DFT results

When C4H10N4Na2O7 (space group P-1) is calculated with r²SCAN+rVV10, the bulk/shear modulus ratio is 2.63, the longitudinal sound velocity vL is 4.35 km/s, the transverse sound velocity is 2.19 km/s, the mean sound velocity vm is 2.45 km/s, the θD is 347 K and the theoretical minimum κL is 1.1 W m-1 K-1.

When PtCaF5 (space group C2/c) is calculated with r2SCAN, the hole effective mass along the c axis is 0.44 mₑ and the hole eff. mass (b direction) is 8.1 mₑ.

When Ga2Fr2As2O (space group C2/m) is calculated with r²SCAN+rVV10, the Vzz(Fr) is -14.1 ×10²¹ V/m², the (Vxx − Vyy)/Vzz at the Fr site is 0.45, the Vzz(Ga) is 1.76 ×10²¹ V/m², the (Vxx − Vyy)/Vzz at the Ga site is 0.15, the modulus of the gallium nuclear quadrupole coupling e²Qq/h is 7.27 MHz and the Ga NQR frequency ν_NQR (highest line) is 3.65 MHz.

We ran r2SCAN on In3ZnNb12 (space group Pmmm) and found that its real permittivity ε′ at 633 nm is -5.6 and its ε″(633 nm) is 27.

We ran r2SCAN on CuNbO3 (space group P-1) and found that its energy separation between the two highest valence bands is 0.16 eV.

When AgPd3Ti2 (space group P4mm) is calculated with r2SCAN, the E_form is -0.51 eV/atom.

We ran r2SCAN on AuPd2Sc (space group Pmmn) and found that its scandium 3d occupation number per atom is 1.7, its occupied Sc 3d band center relative to the Fermi level is -2.80 eV, its palladium 4d occupation number per atom is 9.4, its occupied Pd 4d band center relative to the Fermi level is -2.93 eV, its gold 5d occupation number per atom is 9.6 and its occupied Au 5d band center relative to the Fermi level is -4.93 eV.

When Al2Ir2Mn3Ti (space group P-4m2) is calculated with r2SCAN, the titanium 3d occupation number per atom is 2.9, the occupied Ti 3d band center relative to the Fermi level is -2.59 eV, the manganese 3d occupation number per atom is 5.6, the occupied Mn 3d band center relative to the Fermi level is -3.19 eV, the iridium 5d occupation number per atom is 8.1 and the occupied Ir 5d band center relative to the Fermi level is -3.51 eV.

When barium orthosilicate (Ba2SiO4) (space group Pnma) is calculated with r2SCAN, the modulus of rigidity is 25.1 GPa, the Young's modulus is 66.7 GPa, the Poisson's ratio is 0.33, the density ρ is 4.65 g/cm³, the modulus of hydrostatic compression is 63.2 GPa and the universal elastic anisotropy (AU) is 1.3. In experiments on it, the density is 5.48 g/cm³ (Eu2+-activated phosphor).

When Rb2Th(SH)2S2 (space group C2/m) is calculated with r²SCAN+rVV10, the E above hull is 70 meV per atom, the cohesion energy is 4.10 eV/atom, the density ρ is 3.85 g/cm³ and the spin-orbit-corrected formation energy per atom is -1.325 eV/atom.

When Sr13Mn8O30 (space group P-1) is calculated with r²SCAN+U, the effective DOS Nv (T = 300 K) is 8.7e+20 per cm³, the splitting between the top valence band and the next same-spin band is 0.00 eV and the energy separation between the spin-up and spin-down valence-band maxima is 0.01 eV.

When GaRuU (space group P-62m) is calculated with r2SCAN, the E_form is -0.46 eV/atom.

We ran r2SCAN on ZnCoTi (space group P4mm) and found that its nearest-neighbour Ti–Co distance is 2.49 Å, its nearest-neighbour Co–Zn distance is 2.54 Å and its nearest-neighbour Zn–Zn distance is 2.62 Å.

We ran r2SCAN on ZnIrSc (space group P-62m) and found that its real permittivity ε′ at 633 nm is -3.5 and its ε″(633 nm) is 12.

We ran r²SCAN+rVV10 on C6H4O2NBr (space group P-1) and found that its modulus of the bromine nuclear quadrupole coupling e²Qq/h is 559 MHz and its Br NQR frequency ν_NQR (highest line) is 281 MHz.

When Pd3Ni2La (space group P6/mmm) is calculated with r2SCAN, the nearest-neighbour Ni–Pd distance is 2.56 Å and the nearest-neighbour La–Ni distance is 3.08 Å.

When YbNaS2 (space group R-3m) is calculated with r2SCAN, the mean Na Bader volume is 9.2 Å³, the mean Yb Bader volume is 14.3 Å³ and the mean S Bader volume is 32.2 Å³.

We ran r2SCAN on HgAsS2Br (space group P21/m) and found that its r2SCAN gap without SOC is 1.21 eV.

When FeMg2Na2H8 (space group Pbam) is calculated with r2SCAN, the hole eff. mass (b direction) is 11 mₑ, the hole effective mass along the c axis is 13 mₑ and the hole mass along the a-axis is 16 mₑ.

When Y3NS3 (space group P21/c) is calculated with r2SCAN, the DOS effective mass md* of the conduction band is 2.1 mₑ, the effective conduction band density of states (300 K) is 7.4e+19 per cm³, the energy separation to the next conduction band is 0.08 eV, the effective mass of holes is 1.7 mₑ, the hole DOS effective mass is 3.9 mₑ and the effective DOS Nv (T = 300 K) is 2e+20 per cm³.

When TiCrBiO6 (space group P42nm) is calculated with r²SCAN+U, the net magnetization is 0.00 Bohr magnetons per atom.

We ran r²SCAN+rVV10 on C21H23NO5S (space group P1) and found that its modulus of the sulfur nuclear quadrupole coupling e²Qq/h is 30.7 MHz and its S NQR frequency ν_NQR (highest line) is 17.6 MHz.

When C20H14Br2 (space group P21/c) is calculated with r²SCAN+rVV10 shifted to the HSE06 gap, the static refractive index n(0) is 2.01, the optical permittivity ε_opt is 4.05, the refractive index at a wavelength of 589 nm is 2.15, the Δn (long-wavelength limit) is 0.240, the birefringence value (Δn) at λ = 589 nm is 0.296 and the Abbe number Vd is 8.0.

We ran r2SCAN on Hf4N3 (space group R3m) and found that its DOS at the Fermi level is 0.38 per eV per atom.